The reaction O-H* + Hf(NMe2)4 → O-Hf(NMe2)3* + HNMe2 (Hf(NMe2)4 = tetrakis(dimethylamido)hafnium) at a full inhibitor layer of aniline (bound by aniline + OH* → C6H6N* + H2O; 2.7 per nm²), less one molecule per cell, on Mo native oxide, modeled as a-MoO3 with 4.1 OH/nm² (supercell area 1.46 nm², p_gas = 10 Pa) was studied in transition-state theory on r2SCAN+rVV10 (remark: not checked against measurements; from a constrained structure, not a true saddle; one patch of a glass that a learned potential made; the true top may be higher; with estimated vibrations), where its log10 of the net rate per site in s⁻¹ at 150 °C, for this reaction in the absence of competing ones equals 4.1, its log10 of the net rate per site in s⁻¹ at 250 °C, for this reaction in the absence of competing ones equals 4.1 and its log10 of the net rate per site in s⁻¹ at 350 °C, for this reaction in the absence of competing ones equals 4.0.
Within transition-state theory on rev-vdW-DF2//r2SCAN+rVV10, the reaction HfCl4 → HfCl3* + Cl* at a full inhibitor layer of thiophene (bound by thiophene → C4H4S*; 2.5 per nm²) on clean (0001) facet of Ru (supercell area 1.57 nm², p_gas = 10 Pa) (remark: not checked against measurements; an unconfirmed saddle; the product can fall back, so it assumes a further step that takes 1 s; with estimated vibrations) is found to have a log10 of the net rate per site in s⁻¹ at 150 °C, for this reaction in the absence of competing ones of -3.8, a log10 of the net rate per site in s⁻¹ at 250 °C, for this reaction in the absence of competing ones of -5.6 and a log10 of the net rate per site in s⁻¹ at 350 °C, for this reaction in the absence of competing ones of -6.8.
Within transition-state theory on rev-vdW-DF2//r2SCAN+rVV10, the reaction APTES → C9H22NO3Si* + H* (by N-H scission, opening one of the surface's Si-O bonds; APTES = (3-aminopropyl)triethoxysilane) on amorphous SiO2 with 4.1 OH per nm² (1.45 nm² cell, gas at 10 Pa) (remark: this method missed its lab check on sticking probabilities; a lower path may exist; one patch of a glass that a learned potential made; the product can fall back, so it assumes a further step that takes 1 s; the slab has a lower form; with estimated vibrations) is found to have a log10 of the net rate per site in s⁻¹ at 150 °C, for this reaction in the absence of competing ones of -6.6, a log10 of the net rate per site in s⁻¹ at 250 °C, for this reaction in the absence of competing ones of -7.7, a log10 of the net rate per site in s⁻¹ at 350 °C, for this reaction in the absence of competing ones of -9.3 and a log10 of the net rate per site in s⁻¹ at 450 °C, for this reaction in the absence of competing ones of -10.5.
The reaction Ti(NMe2)4 → Ti(NMe2)3* + NMe2* (Ti(NMe2)4 = tetrakis(dimethylamido)titanium) on clean (110) facet of W (supercell area 1.13 nm², p_gas = 10 Pa) was studied in transition-state theory on optB88-vdW//r2SCAN+rVV10 (remark: r2SCAN+rVV10 missed its lab check on sticking probabilities; the product can fall back, so it assumes a further step that takes 1 s; with estimated vibrations), where its log10 of the net rate per site in s⁻¹ at 150 °C, for this reaction in the absence of competing ones equals -2.9, its log10 of the net rate per site in s⁻¹ at 250 °C, for this reaction in the absence of competing ones equals -2.3, its log10 of the net rate per site in s⁻¹ at 350 °C, for this reaction in the absence of competing ones equals -2.0 and its log10 of the net rate per site in s⁻¹ at 450 °C, for this reaction in the absence of competing ones equals -1.7.
The reaction [C4H9S]* + Hf(NMe2)4 → NMe2* + [C4H9S]Hf(NMe2)3 (Hf(NMe2)4 = tetrakis(dimethylamido)hafnium) at a full inhibitor layer of butanethiol (bound by BuSH → C4H9S* + ½ H2; 6.1 per nm²), less one molecule per cell, on clean (111) facet of Cu (supercell area 1.48 nm², p_gas = 10 Pa) was studied in transition-state theory on rev-vdW-DF2//r2SCAN+rVV10 (remark: not checked against measurements; a surface atom is drawn up, over an unknown barrier; an inhibitor lifts off the surface, over an unknown barrier; from a constrained structure, not a true saddle; the final products' energy is unknown; with estimated vibrations), where its log10 of the net rate per site in s⁻¹ at 150 °C, for this reaction in the absence of competing ones equals -38.7, its log10 of the net rate per site in s⁻¹ at 250 °C, for this reaction in the absence of competing ones equals -32.4 and its log10 of the net rate per site in s⁻¹ at 350 °C, for this reaction in the absence of competing ones equals -28.0.
Within transition-state theory on ωB97M-V//r2SCAN+rVV10, the reaction Co(CO)3(NO) → Co(CO)2(NO)* + CO on amorphous Si3N4 with 4.3 NH2 and 4.3 NH per nm² (1.16 nm² cell, gas at 10 Pa) (remark: r2SCAN+rVV10 missed its lab check on sticking probabilities; its edge-sharing tetrahedra may be unusually reactive; its electronic state is in doubt; one patch of a glass that a learned potential made; the adsorbed and transition states count from slightly different forms of the surface; the slab has a lower form) is found to have a log10 of the net rate per site in s⁻¹ at 150 °C, for this reaction in the absence of competing ones of -5.1, a log10 of the net rate per site in s⁻¹ at 250 °C, for this reaction in the absence of competing ones of -4.2, a log10 of the net rate per site in s⁻¹ at 350 °C, for this reaction in the absence of competing ones of -3.5 and a log10 of the net rate per site in s⁻¹ at 450 °C, for this reaction in the absence of competing ones of -3.0.
The reaction HfCl4 → HfCl3* + Cl* at a full inhibitor layer of 3-hexyne (bound by hexyne → C6H9* + ½ H2; 2.8 per nm²), less one molecule per cell, on TiN (100), bare (supercell area 1.78 nm², p_gas = 10 Pa) was studied in transition-state theory on rev-vdW-DF2//r2SCAN+rVV10 (remark: not checked against measurements; its electronic state is in doubt; the product can fall back, so it assumes a further step that takes 1 s; with estimated vibrations), where its log10 of the net rate per site in s⁻¹ at 150 °C, for this reaction in the absence of competing ones equals -9.4, its log10 of the net rate per site in s⁻¹ at 250 °C, for this reaction in the absence of competing ones equals -7.4 and its log10 of the net rate per site in s⁻¹ at 350 °C, for this reaction in the absence of competing ones equals -7.3.
The reaction [C5H5N]H* + Ru(EtCp)2 → [C5H5N]Ru(EtCp)* + EtCpH (Ru(EtCp)2 = bis(ethylcyclopentadienyl)ruthenium) at a full inhibitor layer of pyridine (bound by pyridine + H* → C5H6N*; 1.4 per nm²) on amorphous TiO2 surface bearing 4.1 OH groups per nm² (supercell area 1.46 nm², p_gas = 10 Pa) was studied in transition-state theory on optB88-vdW//r2SCAN+rVV10 (remark: not checked against measurements; one patch of a glass that a learned potential made; the reference layer relaxed to a lower form; with estimated vibrations), where its log10 of the net rate per site in s⁻¹ at 150 °C, for this reaction in the absence of competing ones equals -18.3, its log10 of the net rate per site in s⁻¹ at 250 °C, for this reaction in the absence of competing ones equals -15.1 and its log10 of the net rate per site in s⁻¹ at 350 °C, for this reaction in the absence of competing ones equals -12.9.
The reaction Hf(NMe2)4 → Hf(NMe2)3* + NMe2* (Hf(NMe2)4 = tetrakis(dimethylamido)hafnium) at a full inhibitor layer of aniline (bound by aniline → C6H6N* + ½ H2; 2.0 per nm²) on clean (0001) facet of Co (supercell area 1.47 nm², p_gas = 10 Pa) was studied in transition-state theory on r2SCAN+rVV10 (remark: not checked against measurements; the inhibitors move aside, over an unknown barrier; the product can fall back, so it assumes a further step that takes 1 s; with estimated vibrations), where its log10 of the net rate per site in s⁻¹ at 150 °C, for this reaction in the absence of competing ones equals -9.8, its log10 of the net rate per site in s⁻¹ at 250 °C, for this reaction in the absence of competing ones equals -11.4 and its log10 of the net rate per site in s⁻¹ at 350 °C, for this reaction in the absence of competing ones equals -12.5.
Within transition-state theory on r2SCAN+rVV10, the reaction C2H5S* → C2H5* + S* at a full inhibitor layer of ethanethiol (bound by EtSH → C2H5S* + ½ H2; 5.9 per nm²) on clean (110) facet of Mo (1.54 nm² surface unit cell) (remark: this method missed its lab check on layers' densities and losses; the loss may only thin the layer; the product can fall back, so it assumes a further step that takes 1 s; the products may lie far above their lowest places) is found to have a log10 of the net rate per site in s⁻¹ at 150 °C, for this reaction in the absence of competing ones of -1.5, a log10 of the net rate per site in s⁻¹ at 250 °C, for this reaction in the absence of competing ones of -1.2, a log10 of the net rate per site in s⁻¹ at 350 °C, for this reaction in the absence of competing ones of -1.0 and a log10 of the net rate per site in s⁻¹ at 450 °C, for this reaction in the absence of competing ones of -0.9.
The reaction OH* + Si(nBu)(OH)3 → C4H11O3Si* + H2O (Si(nBu)(OH)3 = butyltrihydroxysilane) on amorphous HfO2 surface bearing 6.7 OH groups per nm² (supercell area 1.19 nm², p_gas = 10 Pa) was studied in transition-state theory on rev-vdW-DF2//r2SCAN+rVV10 (remark: this method missed its lab check on sticking probabilities; a lower path may exist; one patch of a glass that a learned potential made; with estimated vibrations), where its log10 of the net rate per site in s⁻¹ at 150 °C, for this reaction in the absence of competing ones equals 4.3, its log10 of the net rate per site in s⁻¹ at 250 °C, for this reaction in the absence of competing ones equals 4.3, its log10 of the net rate per site in s⁻¹ at 350 °C, for this reaction in the absence of competing ones equals 4.2 and its log10 of the net rate per site in s⁻¹ at 450 °C, for this reaction in the absence of competing ones equals 4.0.
Within transition-state theory on r2SCAN+rVV10, the reaction [C6H5N]H* + HfCl4 → [C6H5N]HfCl3* + HCl at a full inhibitor layer of aniline (bound by aniline + OH* → C6H6N* + H2O; 2.3 per nm²), less one molecule per cell, on monoclinic ZrO2(-111), hydroxylated (4.5 bridging OH per nm²) (supercell area 1.33 nm², p_gas = 10 Pa) (remark: not checked against measurements; a higher saddle may lie on the way; from a constrained structure, not a true saddle; with estimated vibrations) is found to have a log10 of the net rate per site in s⁻¹ at 150 °C, for this reaction in the absence of competing ones of -5.3, a log10 of the net rate per site in s⁻¹ at 250 °C, for this reaction in the absence of competing ones of -1.8 and a log10 of the net rate per site in s⁻¹ at 350 °C, for this reaction in the absence of competing ones of 0.6.
Within transition-state theory on HSE06-D3(BJ)//r2SCAN+rVV10, the reaction O-H* + MoO2Cl2 → O-MoO2Cl* + HCl at a full inhibitor layer of (dimethylamino)trimethylsilane (bound by SiMe3(NMe2) + H* → SiC3H9* + C2H7N; 2.7 per nm²) on amorphous Al2O3 with 7.2 OH per nm² (1.11 nm² cell, gas at 10 Pa) (remark: not checked against measurements; one patch of a glass that a learned potential made; the slab has a lower form; with estimated vibrations) is found to have a log10 of the net rate per site in s⁻¹ at 250 °C, for this reaction in the absence of competing ones of -1.9, a log10 of the net rate per site in s⁻¹ at 400 °C, for this reaction in the absence of competing ones of -1.7 and a log10 of the net rate per site in s⁻¹ at 550 °C, for this reaction in the absence of competing ones of -1.5.
Within transition-state theory on r2SCAN+rVV10, the reaction Ru(chd)(CO)3 → C9H7O3Ru* + H* (by C-H scission; Ru(chd)(CO)3 = tricarbonyl(1,3-cyclohexadiene)ruthenium) on bare C54-TiSi2(001) (1.57 nm² cell, gas at 10 Pa) (remark: this method missed its lab check on sticking probabilities; assumes that the H is carried off; includes a rearrangement of the surface; the adsorbed molecule has a nearly broken bond; the product is barely a minimum; the slab has a lower form; with estimated vibrations) is found to have a log10 of the net rate per site in s⁻¹ at 150 °C, for this reaction in the absence of competing ones of 3.3, a log10 of the net rate per site in s⁻¹ at 250 °C, for this reaction in the absence of competing ones of 4.1, a log10 of the net rate per site in s⁻¹ at 350 °C, for this reaction in the absence of competing ones of 4.1 and a log10 of the net rate per site in s⁻¹ at 450 °C, for this reaction in the absence of competing ones of 4.1.
Within transition-state theory on HSE06-D3(BJ)//r2SCAN+rVV10, the reaction O-H* + Ru(tmm)(CO)3 → O-Ru(CO)3(tmm·H)* (Ru(tmm)(CO)3 = tricarbonyl(trimethylenemethane)ruthenium) at a full inhibitor layer of acetylacetone (enol) (bound by Hacac + OH* → C5H7O2* + H2O; 3.1 per nm²), less one molecule per cell, on amorphous Ta2O5 surface bearing 4.7 OH groups per nm² (supercell area 1.27 nm², p_gas = 10 Pa) (remark: not checked against measurements; one patch of a glass that a learned potential made; the product can fall back, so it assumes a further step that takes 1 s; the slab has a lower form; with estimated vibrations) is found to have a log10 of the net rate per site in s⁻¹ at 150 °C, for this reaction in the absence of competing ones of -8.0, a log10 of the net rate per site in s⁻¹ at 250 °C, for this reaction in the absence of competing ones of -9.2 and a log10 of the net rate per site in s⁻¹ at 350 °C, for this reaction in the absence of competing ones of -10.0.
The reaction Si-H* + Si2H6 → Si-SiH2(SiH3)* + H2 on Si(110) at 1 ML H coverage (one H on every top-layer Si) (supercell area 1.25 nm², p_gas = 10 Pa) was studied in transition-state theory on ωB97M-V//r2SCAN+rVV10 (remark: r2SCAN+rVV10 missed its lab check on sticking probabilities; with estimated vibrations), where its log10 of the net rate per site in s⁻¹ at 150 °C, for this reaction in the absence of competing ones equals -29.7, its log10 of the net rate per site in s⁻¹ at 250 °C, for this reaction in the absence of competing ones equals -23.8, its log10 of the net rate per site in s⁻¹ at 350 °C, for this reaction in the absence of competing ones equals -19.7 and its log10 of the net rate per site in s⁻¹ at 450 °C, for this reaction in the absence of competing ones equals -16.7.
Within transition-state theory on rev-vdW-DF2//r2SCAN+rVV10, the reaction O-H* + Hf(NMe2)4 → O-Hf(NMe2)3* + HNMe2 (Hf(NMe2)4 = tetrakis(dimethylamido)hafnium) at a full inhibitor layer of aniline (bound by aniline + OH* → C6H6N* + H2O; 3.6 per nm²) on (0001) surface of wurtzite CoO bearing 5.7 bridging OH groups per square nanometre, representing cobalt native oxide (supercell area 1.40 nm², p_gas = 10 Pa) (remark: not checked against measurements; a product has no bond to the surface, and might desorb; a surface atom is drawn up, over an unknown barrier; this method nearly closes the oxide's gap; with estimated vibrations) is found to have a log10 of the net rate per site in s⁻¹ at 150 °C, for this reaction in the absence of competing ones of -13.9, a log10 of the net rate per site in s⁻¹ at 250 °C, for this reaction in the absence of competing ones of -12.7 and a log10 of the net rate per site in s⁻¹ at 350 °C, for this reaction in the absence of competing ones of -11.8.
The reaction N-H* + RuO4 → N-RuO3(OH)* on (3 NH2 + 1 NH3) per 4 top Al atoms on AlN(0001) (supercell area 1.00 nm², p_gas = 10 Pa) was studied in transition-state theory on HSE06-D3(BJ)//r2SCAN+rVV10 (remark: r2SCAN+rVV10 missed its lab check on sticking probabilities; its electronic state is in doubt; the polar slab has an unscreened field; the product can fall back, so it assumes a further step that takes 1 s), where its log10 of the net rate per site in s⁻¹ at 150 °C, for this reaction in the absence of competing ones equals -26.0, its log10 of the net rate per site in s⁻¹ at 250 °C, for this reaction in the absence of competing ones equals -23.5, its log10 of the net rate per site in s⁻¹ at 350 °C, for this reaction in the absence of competing ones equals -21.8 and its log10 of the net rate per site in s⁻¹ at 450 °C, for this reaction in the absence of competing ones equals -20.6.
The reaction O-[C3H9Si]* + Hf(NMe2)4 → O-Hf(NMe2)3* + [C3H9Si]NMe2 (Hf(NMe2)4 = tetrakis(dimethylamido)hafnium) at a full inhibitor layer of (dimethylamino)trimethylsilane (bound by SiMe3(NMe2) + H* → SiC3H9* + C2H7N; 3.4 per nm²) on amorphous InGaZnO4 surface bearing 6.9 OH groups per nm² (supercell area 1.16 nm², p_gas = 10 Pa) was studied in transition-state theory on HSE06-D3(BJ)//r2SCAN+rVV10 (remark: not checked against measurements; from a constrained structure, not a true saddle; one patch of a glass that a learned potential made; the slab has a lower form; with estimated vibrations), where its log10 of the net rate per site in s⁻¹ at 150 °C, for this reaction in the absence of competing ones equals -33.7, its log10 of the net rate per site in s⁻¹ at 250 °C, for this reaction in the absence of competing ones equals -28.4 and its log10 of the net rate per site in s⁻¹ at 350 °C, for this reaction in the absence of competing ones equals -24.7.